First-principles data

| crystal | space group | case | theory | remark | result |
|---|---|---|---|---|---|
| hexagonal niobium manganese sulfide Nb₃MnS₆ | No. 182 | copper substitutional on manganese, 1 in 4 | r2SCAN+rVV10 | - | electronic DOS in a window of about ±0.4 eV centered on the Fermi energy 0.402 states/eV per atom; spin polarization around the Fermi energy 30.94 %; total magnetization of the cell 12.3 μ_B; maximum spin magnetic moment on a single atom 4.244 μ_B |
| tetragonal Sr-Mg-Ga compound Sr₂MgGa₇ | No. 115 | neutral gallium vacancy (site 4 of 5), 30-atom cell, from the pure elements | r²SCAN | - | energy of formation 1.28 eV |
| fluorite-type PtSn₂ | No. 225 | copper substitutional on platinum, 25% Cu | r2SCAN+rVV10 | doubtful | electronic DOS in a window of about ±0.4 eV centered on the Fermi energy 0.366 states/eV per atom |
| L12 PtCu₃ | - | molybdenum substitutional on platinum, 1 in 8 | PET-OMat-S (machine-learned potential) | - | substitutional energy 2.29 eV |
| monoclinic Nb-Mo-Co compound Nb₃MoCo₈ | No. 8 | neutral cobalt vacancy (site 2 of 6), 36-atom cell, from the pure elements | SOGGA | doubtful: it includes the strain energy of another functional's geometry | energy of formation 2.24 eV |
| trigonal lithium praseodymium antimonide Li₃PrSb₂ | No. 164 | - | GGA-PBEsol | - | length of lattice vector a 4.546 Å; unit cell dimension c 7.238 Å; density 5.194 g/cm3; mean NN distance 2.821 Å; minimum nearest-neighbour distance 2.724 Å |
| Ta10CuPd | P-1 | - | HSE12s | - | volume 17.4 Å^3/atom |
| cubic titanium indium nitride Ti₃InN | No. 221 | - | optB86b-vdW | - | calculated ε(lowest unoccupied) − ε(highest occupied) 0.000 eV |
| triclinic iron dititanate | No. 2 | neutral oxygen vacancy (next to 1 Fe and 3 Ti), 32-atom cell, from the pure elements | r²SCAN | - | energy of formation 5.33 eV |
| delafossite LaCuO₂ | - | vanadium substitutional on copper, 1 in 8 | HSE | doubtful: differences from other cells or methods may come from unequal k-meshes, smearings or other settings | maximum spin magnetic moment on a single atom 1.504 μ_B |
| Mn3Ga | P63/mmc | (10-10) surface, 8.8 Å film | r²SCAN | not the ground state; doubtful: the cells may be in different spin or electronic states, so their differences needn't come from the stated change | net spin moment 1.91 Bohr magnetons per atom |
| tetragonal Sr-Pt-Zn-In compound SrPt₂ZnIn | No. 119 | mercury substitutional on zinc, 1 in 5 | r²SCAN | - | length of lattice vector a 4.302 Å; unit cell dimension c 11.74 Å; average distance from the dopant site to its 8 nearest neighbors 2.948 Å; relative change in volume per atom 1.491 % |
| tetragonal ordered In₀.₈Al₀.₂As (100) | No. 82 | 19.0 Å film | BEEF-vdW | doubtful: it includes the strain energy of another functional's geometry | surface energy 0.69 J/m2 |
| hexagonal tungsten dinitride (112̄0) | No. 181 | 12.6 Å film | HSE | - | work function φ 5.42 eV |
| rhombohedral yttrium selenide Y₃Se₂ | No. 167 | - | GGA-PBEsol | - | volume 26.3 Å^3/atom |
| hexagonal gadolinium copper germanide GdCuGe (112̄0) | No. 194 | 6.3 Å film | GGA-PBEsol | - | work function φ 4.05 eV |